Simulation summary

In3NP2 [P63mc]
functional: DFT-PBEsol
ΔHf: 0.0 eV per atom

AsHfPZr [R3m]
functional: r²SCAN+SOC
density of states within about 0.4 eV of the Fermi energy: 0.197 states/eV per atom

AuNi2Zn [Cmmm]
functional: LAK
remark: doubtful
Fermi-surface average of vF: 3.449 10⁵ m/s

AlRh [P213]
functional: DFT-PBEsol
average volume per atom: 14 A^3/atom

HgGa2Se2 [R-3m]
functional: PET-OMat-S (machine-learned potential)
remark: doubtful: it relaxed to a cell whose proportions differ from the given one's by over 8%
ΔHf: -0.5 eV per atom

Pt2ScZn [P4/mmm]
functional: hybrid DFT (HSE06)
average volume per atom: 16 A^3/atom

Ir3Ru [Cmmm]
functional: PET-OMAD-S (machine-learned potential)
ΔHf: 0.0 eV per atom

Cl3Si [R-3], under an applied pressure of 8 GPa
functional: r²SCAN+D3(BJ)
average volume per atom: 21 A^3/atom

In3PdZn4 [P4/mmm]
functional: DFT (r2SCAN)
average volume per atom: 19 A^3/atom

As3Be4Cs [P4/mmm]
functional: PET-OMAD-S (machine-learned potential)
bulk modulus: 50 GPa

AgCuF6 [R-3]
functional: hybrid DFT (HSE06)
average volume per atom: 13 A^3/atom

CdInLa2 [P4/mmm]
functional: TM
ΔHf: -0.4 eV per atom

PtS [P42/mmc], -2.4% equibiaxial strain in (110), other strain components zero
functional: optB86b-vdW
remark: without LO-TO splitting
highest-frequency Γ mode without LO–TO splitting: 505 cm⁻¹

ordered HgS0.2Se0.8 [R3m]
functional: PET-OMat-S (machine-learned potential)
frequency of the lowest Γ-point optical mode (negative values denote imaginary frequencies): 18.53 cm⁻¹

L10 FePt [P4/mmm], under an applied pressure of 6 GPa
functional: DFT (r2SCAN)
frequency of the lowest Γ-point optical mode (negative values denote imaginary frequencies): 172.0 cm⁻¹

Cl3GeNa [R3c], (0001)-plane biaxial strain: +2.25%
functional: DFT-PBEsol
frequency of the lowest Γ-point optical mode (negative values denote imaginary frequencies): 46.59 cm⁻¹
direction-averaged optical dielectric constant: 3.260
static refractive index n(0) averaged over directions: 1.806
birefringence Δn (ne − no): -0.025

Ge3Si7 [Imm2], +0.5% uniaxial strain along [010]
functional: SevenNet-l3i5 (machine-learned potential)
average volume per atom: 21 A^3/atom

AgAuZr2 [Cmmm], in the Zr2AuZn lattice
functional: DFT (r2SCAN)
density of states within about 0.2 eV of the Fermi energy: 0.886 states/eV per atom
Fermi-surface average of vF: 5.459 10⁵ m/s
directionally averaged bare plasma frequency: 6.673 eV
(ρλ)_avg over directions: 6.994 10⁻¹⁶ Ω m²

ordered GaP0.4Sb0.6 [R3m]
functional: DFT (r2SCAN)
frequency of the lowest Γ-point optical mode (negative values denote imaginary frequencies): 38.13 cm⁻¹
lattice thermal conductivity (κxx + κyy + κzz)/3 at 300 K: 17.84 W/m-K
lattice thermal conductivity κ⊥ (normal to c) at 300 K: 19.92 W/m-K
isotopically pure lattice thermal conductivity κ_pure at 300 K, averaged over x, y and z: 18.23 W/m-K

Al2CaTe4 [P4/nbm], (001)-plane biaxial strain: -1%
functional: DFT-PBEsol
average volume per atom: 30 A^3/atom

B2Co2MnNi [Fmm2]
functional: r²SCAN+rVV10
average volume per atom: 9 A^3/atom

Ge2P2Te5 [P-3m1]
functional: rVV10
remark: without LO-TO splitting
highest-frequency Γ mode without LO–TO splitting: 243 cm⁻¹

LiSTeY [P3m1]
functional: LDA+SOC
average volume per atom: 25 A^3/atom

In3IrLa [I4mm]
functional: DFT-PBEsol
average volume per atom: 24 A^3/atom